Simulation summary

Task: estimate the hybrid DFT (HSE06) result for an O vacancy near the interface of monoclinic ZrO2(001) on amorphous SiO2 (4.9 Å into the amorphous SiO2 from interface 1, at a site bonded to 2 Si) (remark: one site in one model; a metastable level; this method missed its lab check).
Answer: vertical +2→+1 transition level above the VBM of monoclinic ZrO₂ 4.58 eV, E(q = +1, geometry of q = +2) − E(q = +1, relaxed geometry) 2.57 eV and mass-weighted structural difference between the equilibrium geometries in charge states +2 and +1 10.0 amu^½ Å